{"compound": "Tl5Te3", "space_group": "I4/mcm", "system": "neutral Tl vacancy (6-fold site), 32-atom cell", "method": "LAK", "N(E) within ~0.4 eV of E_F [states/eV per atom]": 0.414}